Computed values

rev-vdW-DF2 run on monoclinic Sn₄SSe₃ [Pm] finished: hole effective mass mh* harmonically averaged over directions = 0.467 m₀
PBE+D3(BJ) run on monoclinic Sn₅S₃Se₇ [Cm], +2.4% equibiaxial strain in (010) (remark: doubtful) finished: hole effective mass mh* harmonically averaged over directions = 0.380 m₀
LDA run on hexagonal InGa₂N₃ [P6₃/mcm] finished: hole effective mass mh* harmonically averaged over directions = 3.875 m₀
PBE run on tetragonal Al₃PAs₂ [I4̄m2] finished: hole effective mass mh* harmonically averaged over directions = 0.268 m₀, G_VRH = 42.16 GPa, VRH Young's modulus = 105.9 GPa, second-order elastic constant C11 = 136.6 GPa, second-order elastic constant C12 = 27.55 GPa